When SnCdO2 (space group Cm) is calculated with r2SCAN+rVV10, the theoretical electronic band gap is 0.92 eV.

We ran DFT (PBEsol) on NiCo₁₁Mo₂Ta₂ (space group Amm2, #38) (under biaxial strain of -2.25% in the (001) plane) (remark: doubtful) and found that its strain energy per atom is 19.70 meV per atom.

We ran PBE+D3 on a 2D sheet of ordered GaSe₀.₅S₀.₅ (remark: doubtful) and found that its VBM depth below vacuum is 6.04 eV.

We ran SCAN on YSc2AlN4 (space group P1) (P1 order with 50% unlike pairs) (remark: doubtful: it includes the strain energy of another functional's geometry) and found that its relative energy taking the Cm atomic ordering with 54% unlike-species pairs as zero is 14.18 meV per atom.

When InScO₂Se (space group P2/m, #10) (at a pressure of 10 GPa) is calculated with DFT (PBEsol), the average volume per atom is 15.1 Å^3/atom.

When Sr2RuNbO6 (space group P4/mmm) is calculated with r2SCAN meta-GGA, the electronic density of states near the Fermi level (within about 0.2 eV) is 0.178 states/eV per atom and the largest atomic spin magnetic moment is 0.941 μ_B.

We ran DFT-LDA on cubic barium zirconate (space group Pm-3m, #221) (remark: doubtful) and found that its hole effective mass (harmonic mean over directions) is 1.171 m₀.

When NiLa₂SiO₆ (space group P4/mmm, #123) is calculated with SevenNet-0 (machine-learned potential), the bulk elastic modulus is 176 GPa.